compound  case  functional  remark  initial-state Zn 1s binding-energy shift (relative to its element's mean in the defect-free film) [eV]  initial-state Zn 1s binding-energy shift (relative to the same atom without the defect) [eV]
amorphous InGaZnO4 of low density (5.53 g/cm³)  Zn atom (bonded to 4 O; 2.44 Å from the defect) at interstitial H (charge +1; as a hydroxyl; nearest metals Zn at 2.4 Å, Zn at 2.5 Å, Zn at 2.7 Å, In at 3.1 Å and Ga at 3.4 Å)  r2SCAN meta-GGA  not checked against measurements; a learned potential made the glass; includes a lasting rearrangement of the glass; without the cell's charged background, about 0.2 eV higher per unit of positive charge; with the core hole its sign may differ  0.08  0.09